DFT results

Crystal	Space group	System	Theory	Remark	Result	experiment
tetragonal ZrAuZn$_2$	P4/mmm	-	HSE06 hybrid DFT	-	computed band gap 0.00 eV	-
monoclinic MgBi$_2$F$_8$	C2/m	-	DFT (PBEsol)	-	volume 14.2 Å³ per atom	-
cubic NaAgS	F-43m	-	HSE06 hybrid DFT	-	formation energy -0.65 eV per atom	-
orthorhombic In$_4$AlP$_3$Sb$_2$	Imm2	under 8 GPa pressure	HSE06 hybrid DFT	-	lattice constant a 4.138 Å; lattice constant b 4.167 Å; lattice constant c 29.25 Å; density 5.417 g/cm³; mean distance to the nearest neighbour 2.510 Å; shortest distance from Sb to its first shell of neighbours 2.554 Å	-
KLiZrF6	P312	-	DFT (PBEsol)	-	static dielectric constant 6.3	-
tetragonal Sc$_2$ZnIn	P4/mmm	+4.5% [100]/[001] shear strain	HSE06 hybrid DFT	-	lowest optical phonon at the zone centre (negative if imaginary) 107.3 cm⁻¹	-
K2ZrCl2I4	C2/m	-	r2SCAN meta-GGA	-	volume 37.9 Å³ per atom	-
trigonal YAgS$_2$	P3m1	-	SCAN+rVV10	-	electron effective mass 0.90 electron masses	-
tetragonal Ta$_3$In	P4/mmm	-	vdW-DF3-opt1	-	density of states within about 0.2 eV of the Fermi level 0.565 states/eV per atom; mean Fermi velocity 3.584 10⁵ m/s	-
orthorhombic La$_4$Pt$_4$Sb$_3$As	Imm2	-	r2SCAN meta-GGA	doubtful: the cell and its end members may not have kept one structure	energy of mixing from LaPtAs and LaPtSb in the P63/mmc structure 8.694 meV/atom	-
trigonal RbPtO$_6$I	P312	using the KPtO$_6$I cell parameters	r2SCAN meta-GGA	-	mean distance to the nearest neighbour 2.009 Å; mean distance from the Rb site to its 6 nearest neighbours 2.733 Å	-
rhombohedral HfNiSi$_4$	R-3m	-	r2SCAN meta-GGA	-	resistivity from phonons at 300 K (in the basal plane) 42.24 μΩ cm; resistivity from phonons at 300 K (along c) 23.77 μΩ cm; electron-phonon coupling constant λ 0.391; electrons' mean free path at 300 K 6.920 nm	-
monoclinic Ag2SnSeSTe	Cc, no. 9	-	DFT (PBEsol)	-	computed band gap 0.00 eV	-
trigonal Ba$_3$SrNb$_2$O$_9$	P-3m1	-	r2SCAN+D3(BJ)	-	formation energy -3.22 eV per atom	-
Mo2GaC MAX phase	P63/mmc	+2% biaxial strain in the (0001) plane	DFT-LDA	-	volume 13.0 Å³ per atom	-
wurtzite magnesium telluride	P6$_3$mc	(0001) in-plane biaxial strain of -1.5%	MVS	-	computed band gap 3.91 eV	unstrained MgTe (β, wurtzite, P63mc): band gap = 3.49 eV (direct)
VCr3SeS5	P1	-	r2SCAN meta-GGA	not the ground state	mean distance from S to its 4 nearest neighbours 2.418 Å	-
Cu2ScAlSe4	I-42m	+0.5% biaxial strain in the (001) plane	r2SCAN meta-GGA	-	static dielectric constant 10.0	-
monoclinic Pb$_2$Zn$_2$S$_3$Te	Pm	-	MACE-MPA-0 (machine-learned potential)	-	formation energy -0.53 eV per atom	-
Cd4SnSe3Te2	R3m	on the lattice of Pb4SnSe3Te2	r2SCAN meta-GGA	doubtful: a control may not isolate what it is meant to, or may not be quite as described	lowest optical phonon at the zone centre (negative if imaginary) -30.21 cm⁻¹	-
monoclinic CdHg$_2$In$_3$Sb$_3$Se$_3$	Cm	-	HSE06 hybrid DFT	doubtful: the gap is so narrow that the bands may be inverted	electron effective mass 0.04 electron masses	-
tetragonal Mn$_2$InAl	P4/mmm	-	DFT (PBEsol)	-	computed band gap 0.00 eV	-
orthorhombic Pb$_2$SnS$_3$	Immm	-	r2SCAN meta-GGA	-	lattice constant a 4.186 Å; lattice constant b 5.925 Å; lattice constant c 12.57 Å; density 6.705 g/cm³; mean distance to the nearest neighbour 2.939 Å	-
orthorhombic TiZrB$_2$	Amm2	-	DFT (PBEsol)	-	computed band gap 0.00 eV	-
tetragonal NbNiSi$_2$	P4/nmm	-	r2SCAN meta-GGA	-	lattice constant a 3.558 Å; lattice constant c 8.678 Å; density 6.282 g/cm³; mean distance to the nearest neighbour 2.444 Å	-
trigonal Hf$_2$CoCuGe$_2$	P3m1	-	HSE06 hybrid DFT	-	computed band gap 0.00 eV	-
cubic trivanadium silicide	-	under uniaxial strain of -3% in the [110] direction	PET-MAD-S 1.6 (machine-learned potential)	without LO-TO splitting	highest zone-center phonon 382 cm⁻¹	-
Cs2MgI2Br2	I4/mmm	-	r2SCAN+D3(BJ)-ATM	-	hole mass (harmonic mean over directions) 1.543 m_e; highest zone-centre vibration of the computed cell 192.4 cm⁻¹; energy of mixing from Cs2MgBr4 and Cs2MgI4 in the I4/mmm structure -24.93 meV/atom	-
WSi2C3	Imm2	+1.5% uniaxial strain along [001]	rSCAN	-	density of states within about 0.2 eV of the Fermi level 0.367 states/eV per atom	-
tetragonal LiAuCl$_2$	I-42d	-	HSE06 hybrid DFT	-	computed band gap 2.54 eV	-
rhombohedral Au$_2$CuSn	R3m	(10-10) in-plane biaxial strain of -0.5%	vdW-DF-cx	-	density of states within about 0.2 eV of the Fermi level 0.354 states/eV per atom; mean Fermi velocity 9.482 10⁵ m/s; energy relative to the unstrained cell 0.332 meV/atom; mean in-plane stress, positive in tension -0.395 GPa	-
rhombohedral CoZnSn$_2$O$_6$	R3	-	MACE-MPA-0 (machine-learned potential)	-	lowest optical phonon at the zone centre (negative if imaginary) 110.4 cm⁻¹	-